{"compound": "wurtzite gallium nitride", "space_group": "P63mc, no. 186", "system": "Zn_Ga-F_i pair, charge -1, Cs symmetry, local vibrational mode: the 4th highest of 6, mostly of atoms other than the defect's F, in a phonon gap", "method": "r²SCAN", "remark": "its lab check passed, but had no case like this", "harmonic wavenumber [cm-1]": 521}
{"compound": "OH-terminated amorphous SiO2 (4.1 OH nm⁻²)", "system": "band of the O-H stretch of hydrogen-bonded OH bonded to Si (one mode per cell) at the reacting site after the step O-H* + (O)2MoCl3* → (O)3MoCl2* + HCl (earlier: MoCl5 binds at O-H and loses Cl as HCl, then the grafted group loses Cl as HCl to another O-H), 1.5 nm² supercell", "method": "PBEsol", "remark": "such values missed their lab check in r2SCAN+rVV10; one small patch, and a learned potential made the glass; the product may have lower forms", "harmonic wavenumber [cm-1]": 3376}
{"compound": "hydroxylated (001)-oriented monoclinic HfO2 surface with 7.6 × 10¹⁴ bridging OH/cm²", "system": "loss peak (mostly the O-H stretch of weakly hydrogen-bonded OH bonded to two Hf) in the infrared difference spectrum (after less before, reacting groups only, field normal to the surface, 20 cm-1 line width) of the step O-H* + (O)2HfCl2* → (O)3HfCl* + HCl (earlier: HfCl4 binds at O-H and loses Cl as HCl, then the grafted group loses Cl as HCl to another O-H; one surface proton had also moved), 1.1 nm² supercell", "method": "r2SCAN+rVV10", "remark": "such values missed their lab check in r2SCAN+rVV10; the product may have lower forms", "harmonic wavenumber [cm-1]": 3789}
{"compound": "2H-molybdenum disulfide", "space_group": "P63/mmc, no. 194", "system": "C_S-F_S pair, 2H polytype, at the measured lattice, charge -1, Cs symmetry, local vibrational mode: the 3rd highest of 4", "method": "PBEsol", "harmonic wavenumber [cm-1]": 612}
{"compound": "otherwise H-passivated (110) surface of Ge", "system": "loss peak (mostly the Ge-H stretch of GeH bonded to three Ge; the lower in wavenumber of 2 such) in the infrared difference spectrum (after less before, reacting groups only, field normal to the surface, 20 cm-1 line width) of the step BH3(g) → BH2* + H* (at two bonded surface atoms (bare Ge and bare Ge)), 1.4 nm² supercell", "method": "r2SCAN+rVV10", "remark": "the product may have lower forms", "harmonic wavenumber [cm-1]": 2020}
{"compound": "zinc-blende gallium antimonide", "space_group": "F-43m, no. 216", "system": "Vac_Sb-H_i pair, charge 0, Cs symmetry, local vibrational mode: the 2nd highest of 3, a bend or wag of H across its bond to Ga", "method": "RPBE at r2SCAN's lattice", "harmonic wavenumber (64-site cell, one k-point) [cm-1]": 456}
{"compound": "OH-terminated amorphous InGaZnO4 (6.9 OH nm⁻²)", "system": "band of the bend of OH bonded to two Zn (mixed with the bend of OH bonded to Ga and In; the lower in wavenumber of 2 such; one mode per cell) at the reacting site after the step O-H* + AlMe3 → O-AlMe2* + CH4, 1.2 nm² supercell", "method": "r2SCAN+rVV10", "remark": "such values missed their lab check in r2SCAN+rVV10; one small patch, and a learned potential made the glass; the product may have lower forms", "harmonic wavenumber [cm-1]": 785, "harmonic wavenumber with D in place of H [cm-1]": 573}
{"compound": "CuAu-type In0.5Ga0.5As", "system": "Si_In-Vac_In pair, In and Ga in alternate (001) planes (the real alloy is mostly random), charge -2, Cs symmetry, local vibrational mode: the highest of 3", "method": "r²SCAN", "harmonic wavenumber [cm-1]": 360, "harmonic wavenumber (64-site cell, one k-point) [cm-1]": 370, "harmonic wavenumber (³⁰Si in place of ²⁸Si at the defect's Si) [cm-1]": 350}
{"compound": "bare hexagonal La2O3(0001)", "system": "band of the Mo-Cl stretch of Cl bonded to Mo (mixed with the La-O stretch of O bonded to La and Mo; one mode per cell) at the reacting site after the step MoO2Cl2 → MoO2Cl* + Cl*, 1.2 nm² supercell", "method": "r2SCAN+rVV10", "remark": "such values missed their lab check in r2SCAN+rVV10; the product may have lower forms", "harmonic wavenumber [cm-1]": 389}
{"compound": "wurtzite AlN", "space_group": "P63mc", "system": "Be on Al's site next to O on N's site, charge 0, Cs symmetry, local vibrational mode: the only one, in a phonon gap", "method": "RPBE at r2SCAN's lattice", "remark": "its lab check passed, but had no case like this", "harmonic wavenumber [cm-1]": 585}
{"compound": "hafnium silicate", "space_group": "I41/amd, no. 141", "system": "B_Si-P_Si pair, charge 0, Cs symmetry, local vibrational mode: the highest of 6", "method": "r²SCAN", "remark": "its lab check passed, but had no case like this; may lie within the host's longitudinal optical band", "harmonic wavenumber [cm-1]": 1138}
{"compound": "TiN(111), with a full layer of O in the places of the next N", "system": "band of the skeletal bend at Ti bonded to three N and three O (mixed with the motion of the slab's own bonds; 5 modes per cell), 0.9 nm² supercell", "method": "PBEsol", "remark": "such values missed their lab check in r2SCAN+rVV10; an idealized termination; less sure, as it couples to atoms that were held", "harmonic wavenumber (intensity-weighted mean) [cm-1]": 319}
{"compound": "bare Rh(111)", "system": "band of the scissor of CH2 bonded to C and Rh (mixed with the antisymmetric deformation of CH3 bonded to C; one mode per cell) at the reacting site after the step ZnEt2 → ZnEt* + Et*, 1.0 nm² cell", "method": "rev-vdW-DF2", "remark": "such values missed their lab check in r2SCAN+rVV10; the product may have lower forms", "harmonic wavenumber [cm-1]": 1388}
{"compound": "zinc-blende gallium phosphide", "space_group": "F-43m, no. 216", "system": "N_P-Vac_Ga pair, charge -1, C3v symmetry, local vibrational mode: the highest of 2, 2-fold degenerate", "method": "HSE06 at r2SCAN's lattice", "remark": "the cell may be too small", "harmonic wavenumber (64-site cell, one k-point) [cm-1]": 661}
{"compound": "bare Mo(110)", "system": "band of the C-H stretch of CH3 bonded to In and Mo (the higher in wavenumber of 2 such; one mode per cell) at the reacting site after the step InMe3 → InMe2* + Me*, 1.1 nm² cell", "method": "r2SCAN+rVV10", "remark": "such values missed their lab check in r2SCAN+rVV10; the product may have lower forms", "harmonic wavenumber [cm-1]": 3036, "anharmonic wavenumber (Morse estimate) [cm-1]": 2904, "harmonic wavenumber with D in place of H [cm-1]": 2204}
{"compound": "clean Ir(111) surface", "system": "band of the bend of CH bonded to two C and Ir (mixed with the C-C stretch of CH bonded to two C and Ir; the 4th highest in wavenumber of 5 such; 4 modes per cell) at the reacting site after the step RuCp2 → Ru(C5H5)* + C5H5*, 1.0 nm² supercell", "method": "rev-vdW-DF2", "remark": "such values missed their lab check in r2SCAN+rVV10; the product may have lower forms", "harmonic wavenumber (intensity-weighted mean) [cm-1]": 913}